Calculated properties

Compound; Case; Method; Remark; C_Q (e²qQ/h) of ¹⁷O [MHz]
a-InGaZnO4 (cooling rate 270 K/ps); "O atom (bonded to 4 Zn; 3.75 Å from the defect) at an O vacancy holding two H (charge 0; as two H on metals; the missing O was bonded to 1 In, 1 Ga and 2 Zn; nearest metals Ga at 1.9 Å, Zn at 2.1 Å, Zn at 3.1 Å, In at 3.3 Å and In at 3.4 Å)"; HSE06 on r²SCAN geometries; "such values missed their lab check; a learned potential made the glass; includes a lasting rearrangement of the glass"; -2.30